Calculated properties

crystal  system  functional  remark  result
EtOH adsorbed on Ir(111), with a quarter layer of O in fcc hollows (2×2)  coverage 0.98 per nm², intact  rev-vdW-DF2  not checked against measurements  ΔE_ads (negative means binding) -0.94 eV
NbCl₅(ads) on bare α-phase Al₂O₃(0001)  intact molecule, surface coverage 0.73 nm^-2  rev-vdW-DF2//r2SCAN+rVV10  not checked against measurements; at best metastable, as a reacted form is lower in r2SCAN+rVV10  ΔE_ads (negative means binding) -2.72 eV
Sn(NMe2)4 adsorbed on fluorinated monoclinic HfO2(-111), with 18.3 F per nm²  intact molecule, surface coverage 0.76 nm^-2  rev-vdW-DF2//r2SCAN+rVV10  not checked against measurements; the surface is metastable, as it has a lower form; a bond of the surface opens  ΔE_ads (negative means binding) -2.38 eV
N2H4 adsorbed on Ru(0001) precovered with 1.9 (EtCp) per nm²  1.59 nm² cell  RPBE//rev-vdW-DF2  the same calculation in rev-vdW-DF2 missed its lab check on clean surfaces  binding energy to the surface (negative if bound) 0.15 eV
Si₃H₈ adsorbed on the Si-terminated TiSi(210) surface (b < c < a)  -  RPBE//rev-vdW-DF2  the same calculation in rev-vdW-DF2 missed its lab check; an adsorbate has partly split  binding energy to the surface (negative if bound) -0.94 eV; E_f (vs. SiH₄(g), H₂(g)) -0.74 eV
Si(nPr)(OMe)3 adsorbed on α-cristobalite SiO2(101) with 2.4 OSiMe3 and 2.4 OH per nm²  coverage 0.61 per nm², intact  r2SCAN+rVV10  not checked against measurements; distant slab atoms move, so it may depend on the cell's size; one of several forms of this termination  ΔE_ads (negative means binding) -0.79 eV
SiCl₄ on H-terminated 4H-SiC(0001̄), all top-layer C dangling bonds capped by H  intact molecule, surface coverage 1.02 nm^-2  r2SCAN+rVV10  not checked against measurements  ΔE_ads (negative means binding) -0.34 eV
CH₄(ads) on CoSi₂(111) with Si termination  -  optB88-vdW//rev-vdW-DF2  the same calculation in rev-vdW-DF2 missed its lab check  binding energy to the surface (negative if bound) -0.16 eV
atomic N adsorbed on amorphous Si3N4 with 4.3 NH2 and 4.3 NH per nm²  at an adsorbate coverage of 0.86 per square nanometre  rev-vdW-DF2//r2SCAN+rVV10  not checked against measurements; one small patch, and a learned potential made the glass; the surface is metastable, as it has a lower form; a bond of the surface opens  ΔE_ads (negative means binding) -3.36 eV; adsorption energy with respect to 1/2 N₂(g) 1.79 eV
BuSH adsorbed on Si(100)-(2×1), with one H on each dimer atom  coverage 0.85 per nm², intact  HSE06-D3//r2SCAN+rVV10  not checked against measurements  ΔE_ads (negative means binding) -0.49 eV
MoOI₃(ads) on Mo₃Si(110) with Si termination  -  rev-vdW-DF2  this method missed its lab check  binding energy to the surface (negative if bound) -4.22 eV; E_f (vs. Mo(s), HI(g), H₂O(g), H₂(g)) -4.96 eV
HF on InP(100) (2×2) with P dimers each bearing a single H  intact molecule, surface coverage 0.72 nm^-2  rev-vdW-DF2//r2SCAN+rVV10  not checked against measurements  ΔE_ads (negative means binding) -0.32 eV
Al(acac)(CH₃)₂ on the Mo(110) surface  acac: acetylacetonate  r2SCAN+rVV10//rev-vdW-DF2  the same calculation in rev-vdW-DF2 missed its lab check; some starts fell apart, so it may be short-lived  binding energy to the surface (negative if bound) -3.40 eV; E_f (vs. Al(s), CH₄(g), H₂O(g), H₂(g)) 1.97 eV
SiH3(NMe2) adsorbed on a free monolayer of WS2  intact molecule, surface coverage 0.72 nm^-2  ωB97M-V//r2SCAN+rVV10  not checked against measurements  ΔE_ads (negative means binding) -0.55 eV
Al(CH₂CHCH₂)Cl₂ adsorbed on the Al/Ni-terminated NiAl(110) surface  -  RPBE//rev-vdW-DF2  the same calculation in rev-vdW-DF2 missed its lab check  binding energy to the surface (negative if bound) -0.62 eV; E_f (vs. Al(s), CH₄(g), HCl(g), H₂(g)) 1.02 eV
Ta(NtBu)(NEt2)3 adsorbed on bare anatase TiO2(101)  coverage 0.52 per nm², intact  HSE06-D3//r2SCAN+rVV10  not checked against measurements  ΔE_ads (negative means binding) -2.02 eV
Si₂H₆ adsorbed on the Si-terminated HfSi(210) surface (b < c < a)  -  rev-vdW-DF2  this method missed its lab check  binding energy to the surface (negative if bound) -1.70 eV; E_f (vs. SiH₄(g), H₂(g)) -1.59 eV
ClF₃/fluorinated w-ZnO(101̄0) (11.9 F nm⁻²)  intact molecule, surface coverage 0.75 nm^-2  ωB97M-V//r2SCAN+rVV10  not checked against measurements; the surface is metastable, as it has a lower form; at best metastable, as a reacted form is lower in r2SCAN+rVV10  ΔE_ads (negative means binding) -0.67 eV
adsorbed NF₃ on hydroxylated bixbyite-type Y₂O₃(111), 3.1 bridging OH/nm²  intact molecule, surface coverage 0.52 nm^-2  rev-vdW-DF2//r2SCAN+rVV10  not checked against measurements; at best metastable, as a reacted form is lower in r2SCAN+rVV10  ΔE_ads (negative means binding) -0.30 eV
AlCl adsorbed on Al/Ir-terminated IrAl(110)  -  RPBE//rev-vdW-DF2  the same calculation in rev-vdW-DF2 missed its lab check  binding energy to the surface (negative if bound) -2.98 eV; formation energy E_f with respect to solid aluminum and gaseous HCl and H₂ -2.64 eV
CH₄ adsorbed on bare rutile-phase SnO₂(110)  intact molecule, surface coverage 0.78 nm^-2  r2SCAN+rVV10  depends on the slab's thickness  ΔE_ads (negative means binding) -0.41 eV
HfCl₄/Ge(100)-(2×1)-Cl (one Cl bonded to each dimer atom)  intact molecule, surface coverage 0.78 nm^-2  RPBE-D3//r2SCAN+rVV10  not checked against measurements  ΔE_ads (negative means binding) -0.03 eV
BCl₃ adsorbed on fluorinated bixbyite In₂O₃(111) with 3.4 bridging F per nm²  intact molecule, surface coverage 0.56 nm^-2  ωB97M-V//r2SCAN+rVV10  not checked against measurements  ΔE_ads (negative means binding) -2.30 eV